DFT results

* β-Si₃N₄(0001) with 6.0 NH₂/nm² and 6.0 NH/nm², band of the rock of NH2 bonded to two Si (one mode per cell) at the reacting site after the step N-MoF5* + N2H4 → N-MoF4(NHNH2)* + HF (earlier: MoF6 binds at N-H and loses F as HF; one surface proton had also moved), 1.5 nm² supercell: PBEsol (remark: not checked against measurements; the product may have lower forms; less sure, as it couples to atoms that were held) IIR per cell (E ⊥ surface) 9.0 km/mol
* α-cristobalite SiO2(101) with 4.9 single silanols per nm², band of the bend of OH bonded to Si (2 modes per cell) at the reacting site after the step Hf-O-H* + GaMe3 → Hf-O-GaMe2* + CH4 (earlier: HfCl4 binds at O-H and loses Cl as HCl, then H2O replaces the grafted group's Cl with OH, releasing HCl (three times)), 1.6 nm² cell: PBEsol (remark: not checked against measurements; the product may have lower forms) IIR per cell (E ⊥ surface) 100 km/mol
* hydroxyl-covered (0001) face of alpha-Al₂O₃ with 15.3 bridged OH groups/nm², band of the bend of OH bonded to two Al (the 3rd highest in wavenumber of 3 such; one mode per cell) at the reacting site before the step O-H* + Si(nPr)Cl3 → O-Si(nPr)Cl2* + HCl, 1.4 nm² supercell: PBEsol (remark: not checked against measurements; less sure, as it couples to atoms that were held) IIR per cell (E ⊥ surface) 7.6 km/mol
* amorphous InGaZnO₄ surface carrying 6.9 × 10¹⁴ OH/cm², band of the W-F stretch of F bonded to W (the higher in wavenumber of 2 such; one mode per cell) at the reacting site after the step O-H* + O-WF5* → (O)2WF4* + HF (earlier: WF6 binds at O-H and loses F as HF), 1.2 nm² supercell: rev-vdW-DF2 (remark: not checked against measurements; one small patch, and a learned potential made the glass; the product may have lower forms) IIR per cell (E ⊥ surface) 110 km/mol